| compound | space group | method | magnetic moment [μB/atom] |
|---|---|---|---|
| Mo3PN4 | P-42c | r2SCAN+rVV10 | 0.03 |
| Cs2KOsO6 | Fmm2 | DFT-HSE06 | 0.10 |
| KSbTe2 | R-3m | r2SCAN+rVV10 | 0.00 |
| ZrMoO5 | Pnma | r2SCAN+rVV10 | 0.00 |
| SrW2O6 | Pnma | DFT-r2SCAN | 0.00 |
| NiHfTe4 | P21/m | r2SCAN+rVV10 | 0.00 |
| LaMo3N5 | Pm | DFT-r2SCAN | 0.00 |
| MoGe3P5 | P63/mmc | DFT-r2SCAN | 0.00 |